First-principles data

r2SCAN predicts that rhombohedral KSbB2O6 (R-3c) has a magnetization M of 0.00 μB/atom.
r²SCAN+rVV10 gives tetragonal PtI2 (I4_1/a) a magnetization M of 0.00 μB/atom.
r2SCAN predicts that tetragonal Mo2Nb2InO6 (P4/mbm) has a magnetization M of 0.00 μB/atom.
r2SCAN gives orthorhombic Th5Pb2O11F2 (Imm2) a magnetization M of 0.00 μB/atom.
r²SCAN+rVV10 gives BaAgO2Cl (Cmcm) a magnetization M of 0.00 μB/atom.
PBE predicts that tetragonal PdCl2 (I4/m) has a magnetization M of 0.00 μB/atom.
PBE predicts that orthorhombic NaGe2N3 (Cmc2_1) has a magnetization M of 0.00 μB/atom.
r2SCAN predicts that monoclinic RhY4LiSi4 (P2_1/m) has a magnetization M of 0.12 μB/atom.
HSEsol predicts that CuInTe2 (I-42d) has a magnetization M of 0.00 μB/atom.
r2SCAN gives rhombohedral WSc6O12 (R-3) a magnetization M of 0.00 μB/atom.
r2SCAN predicts that hexagonal Au3Th6La (P6_3mc) has a magnetization M of 0.00 μB/atom.
r²SCAN+rVV10 predicts that cubic Ba3SbI3 (I4_132) has a magnetization M of 0.00 μB/atom.
r2SCAN predicts that B3O4F (P21/c) has a magnetization M of 0.00 μB/atom.
r2SCAN gives Sm2Zn17 (R-3m) (remark: 4f moments left out) a magnetization M of 0.00 μB/atom.
r2SCAN gives tetragonal BiCuLaSb (P4/nmm) a magnetization M of 0.00 μB/atom.
rev-vdW-DF2 gives Pt5S4I2 (Immm) a magnetization M of 0.00 μB/atom.